r²SCAN gives α-Gd2Mo3O12(11-1) surface (remark: about 0.7 eV less on a face of like energy) a semilocal electron affinity of 5.13 eV and a semilocal ionisation energy of 8.76 eV.
r²SCAN gives ordered Sc0.5In0.5N(010) surface (#26) a semilocal electron affinity of 3.59 eV and a semilocal ionisation energy of 5.70 eV.
r2SCAN+U+rVV10 gives InCrTeO6(0001) surface (#163) (remark: about 0.8 eV less on a face of like energy) a semilocal electron affinity of 5.86 eV and a semilocal ionisation energy of 7.65 eV.
r2SCAN+rVV10 predicts that ZrS3(001) surface (#11) has a semilocal electron affinity of 4.85 eV and a semilocal ionisation energy of 6.30 eV.
r²SCAN gives Sc2In4O9(01-12) surface (#165) a semilocal electron affinity of 3.18 eV and a semilocal ionisation energy of 6.24 eV.
r2SCAN+rVV10 predicts that 6H-SiC(11-20) surface has a semilocal electron affinity of 3.80 eV and a semilocal ionisation energy of 6.15 eV. Experimentally, SiC (6H, P63mc) has an electron affinity of 3.7 eV (300 K). Experimentally, SiC (cubic, F-43m) has an ionisation energy of 7 eV (photoemission threshold).
r2SCAN+rVV10 gives BaV2O6(010) surface (#21) a semilocal electron affinity of 5.25 eV and a semilocal ionisation energy of 8.36 eV.
r2SCAN+rVV10 predicts that the (100) surface of cristobalite-type BAsO4 (I-4) has a semilocal electron affinity of 4.86 eV and a semilocal ionisation energy of 10.35 eV.